HSE06 (partly with r²SCAN force constants) + T-matrix and Boltzmann transport gives the nitrogen monovacancy (V_N) in wurtzite GaN (defects of charge +1 at 1 × 10²⁰ cm⁻³, no scattering by free electrons or holes) (remark: the same calculation in r2SCAN missed its lab check on dopants that give free carriers; the defect's scattering is probably a little low; a lower structure may have been missed; this charge state may not be the stable one) a mean phonon-defect scattering rate (1 THz) of 0.14 ns⁻¹, a mean phonon-defect scattering rate (1.5 THz) of 1.0 ns⁻¹, a mean phonon-defect scattering rate (2 THz) of 8.3 ns⁻¹, a mean phonon-defect scattering rate (3 THz) of 160 ns⁻¹, a mean phonon-defect scattering rate (4 THz) of 40 ns⁻¹ and a mean phonon-defect scattering rate (6 THz) of 64 ns⁻¹.